3C-SiC [F-43m], W on Si's site, neutral, 2 unpaired electrons, 1e20 defects/cm³ by r2SCAN + T-matrix and Boltzmann transport (remark: this method missed its lab check; leaves out scattering by the defect's spin or reorientation) -> lattice contribution to thermal conductivity at room temperature including boundary scattering with L$_b$ = 20 nm 30.8 W/m·K, lattice contribution to thermal conductivity at room temperature including boundary scattering with L$_b$ = 100 nm 69.1 W/m·K, lattice contribution to thermal conductivity at room temperature including boundary scattering with L$_b$ = 1000 nm 108 W/m·K
MgO [No. 225], Pd atom occupying a Mg lattice site, charge +2, no free-carrier scattering, 1e20 defects/cm³ by PBEsol (partly with r2SCAN force constants) + T-matrix and Boltzmann transport (remark: the same calculation in r2SCAN missed its lab check on dopants that give free carriers; the defect's scattering is probably a little low) -> lattice contribution to thermal conductivity at room temperature including boundary scattering with L$_b$ = 20 nm 16.4 W/m·K, lattice contribution to thermal conductivity at room temperature including boundary scattering with L$_b$ = 100 nm 24.6 W/m·K, lattice contribution to thermal conductivity at room temperature including boundary scattering with L$_b$ = 1000 nm 32.1 W/m·K
ZnInGaO$_4$ [No. 160], Ta atom occupying a Ga lattice site, ordered model, charge +2, no free-carrier scattering, 1e20 defects/cm³ by r2SCAN + T-matrix and Boltzmann transport (remark: this method missed its lab check on dopants that give free carriers; the defect's scattering is probably a little low; the real, disordered material conducts heat much less well) -> κ$_{ph}$(300 K) along c 14.9 W/m·K